DFT results

Sc2ZnO4 (scandium zinc oxide) (R3m) by PBEsol → θ_D from the mean sound velocity 532.8 K
LiAgZnSiSe3Te (P1) by PBEsol → θ_D from the mean sound velocity 215.1 K